Computed values

Within DFT-r2SCAN, orthorhombic CoZnGe (cobalt zinc germanide) (Fddd) is found to have a theoretical density of 7.93 g/cm³, an energy relative to competing phases of 65 meV per atom, a cohesive energy of the solid of 3.38 eV/atom and a DOS at EF of 0.38 per eV per atom.

Within DFT-PBEsol, SmPdTl (P-62m) is found to have a theoretical density of 11.48 g/cm³ and a DOS at EF of 0.83 per eV per atom.